DFT results

formula & symmetry & case & theory & remark & result \\
\hline
Sn7C & Pm & +3.6% shear strain between [001] and [010] & PBEsol & - & average DOS within approximately ±0.2 eV of the Fermi level 0.233 states/eV per atom; E(ε) − E(0) 2.576 meV/atom; shear stress 0.763 GPa \\
Cu3 Mo4 Pt1 & Cmm2 & lattice parameters set to Mo4Ir3Pt values & LDA & - & average DOS within approximately ±0.2 eV of the Fermi level 0.695 states/eV per atom \\
Ag1 Au4 Zr1 & C2/m & - & HSE06 & doubtful: the cells may differ in a second way, such as a distortion that only some of them made, so their differences needn't come from the stated change & average DOS within approximately ±0.2 eV of the Fermi level 0.383 states/eV per atom \\
Pb3 Si2 Sn5 & Cm & - & r2SCAN & - & average DOS within approximately ±0.2 eV of the Fermi level 0.101 states/eV per atom \\